{"compound": "CaSrBa₂Te₄", "space_group": "I4/mmm", "method": "DFT-HSE06", "remark": "doubtful: it includes the strain energy of another functional's geometry", "ΔE_mix vs. P4/mmm BaSrTe₂ and P4/mmm BaCaTe₂ [meV per atom]": -1.096}